Calculated properties

| Formula | Space group | System | Theory | Remark | Net moment [μB per atom] | experiment |
|---|---|---|---|---|---|---|
| Cs3MnFe2F9 | P63/mmc | - | r2SCAN meta-GGA | - | 0.0 | - |
| CoCuAl2 | P4/mmm | external pressure of 2 GPa | WC | - | 0.1 | - |
| dimanganese arsenide | P-62m | - | LAK | - | 2.2 | - |
| FeO | P42/mmc | on the lattice of CuO | DFT (PBE) | doubtful | 1.4 | - |
| ZnCoGaO4 | Imma | - | r2SCAN meta-GGA | - | 0.0 | - |
| BaVO2S | Pmm2 | spins alternating (100) planes | DFT (PBEsol) | - | 0.0 | - |
| K2OsCl3Br3 | Fmm2 | - | DFT (PBEsol) | - | 0.2 | - |
| CoNi3B2 | Fmm2 | +1.5% equibiaxial strain in (001), other strain components zero | DFT-LDA | - | 0.1 | - |
| Mn6InZnN2 | P4/mmm | cell parameters taken from Mn6AgZnN2 | DFT-LDA | doubtful | 0.6 | - |
| L12 Fe3Ge | - | -0.5% [110] uniaxial strain | DFT (PBE) | - | 1.6 | unstrained Fe3Ge (cubic L1_2 (ε1), Pm-3m): saturation moment per atom 1.65 μB (0 K) |
| Gd2Co9C6 | P6/mmm | - | PBE+U | - | 0.8 | - |
| Mn2SeTe | P2/m | +1.5% [001] uniaxial strain | DFT (PBE) | - | 0.0 | - |
| LaMn3B4O12 | R32 | - | PBE+U | - | 0.6 | - |
| Co6PtNi | P-6m2 | - | DFT-LDA | - | 1.4 | - |
| Mn5Ga3Al2 | C2/m | - | DFT (PBEsol) | - | 1.2 | - |
| KCrS2 | R-3m | spins alternating (0001) planes | WC | - | 0.0 | - |
| Fe4CoPt2Ni | Cm | (001) plane strained biaxially by -0.75% | DFT (PBEsol) | - | 1.7 | - |
| FePt2Li | P4/mmm | - | rSCAN | not the ground state | 1.0 | - |
| Cu2Sc3GaO8 | R-3m | (11-20) plane strained biaxially by -3% | DFT (PBE) | - | 0.1 | - |
| PdRuCo8 | P2/m | - | DFT (PBEsol) | - | 1.4 | - |
| LaCo2P2 | I4/mmm | cell parameters taken from LaRu2P2 | DFT (PBEsol) | - | 0.3 | unstrained LaCo2P2 (tetragonal, I4/mmm): saturation moment per atom 0.156 μB (magnetic measurement) |
| Co4B3 | C2/c | - | DFT (PBE) | - | 0.2 | - |
| Mg2CoAlO5 | Ima2 | - | PBE+U | - | 0.0 | - |
| L12 trinickel aluminide | - | external pressure of 4 GPa | r2SCAN meta-GGA | - | 0.2 | Ni3Al (Pm-3m) at ambient pressure: saturation moment per atom 0.0563 μB (magnetization measurement) |
| HfVO4 | Cmmm | -0.8% [100] uniaxial strain | DFT (PBE) | - | 0.2 | - |
| MnCoPd3Ni3 | P-4m2 | +1% biaxial strain in the (001) plane | DFT (PBE) | - | 1.1 | - |
| Y3TiO6 | P-62m | -1% biaxial strain in the (0001) plane | HSE03 | - | 0.1 | - |
| Pb2BiVO6 | P4/mmm | - | DFT (PBEsol) | not the ground state | 0.1 | - |
| Mn2ZnS3 | Immm | +1.5% [001] uniaxial strain | DFT-LDA | not the ground state | 1.4 | - |
| Fe2Pt3Ni3 | Cmmm | +3% [010] uniaxial strain | revTPSS | - | 1.2 | - |
| Ni11Zn2O13 | Immm | - | r2SCAN meta-GGA | - | 0.1 | - |
| Ba3ZrRu2O9 | P-3m1 | - | DFT (PBE) | - | 0.3 | - |